DFT results

Crystal & Space group & System & Functional & Remark & Substitution energy [eV] \\
\hline
lead diselenide & I4/mcm, No. 140 & As substitutional on Se, 1/16 substitution & PET-OMAD-S (machine-learned potential) & - & 0.66 \\
MoSn₂ & I4/mcm, No. 140 & Al substitutional on Sn, 1/16 substitution & HSE06 hybrid DFT & - & 0.25 \\
α-triphosphorus pentanitride & C2/c, No. 15 & Se substitutional on N (site 3 of 3), 1/30 substitution & MS2 & doubtful: it includes the strain energy of another functional's geometry & 4.69 \\
In5GaAs2Sb4 & Cm & Sn substituting for In (site 2 of 5), 1 in 15 & vdW-DF & doubtful: it includes the strain energy of another functional's geometry & 0.56 \\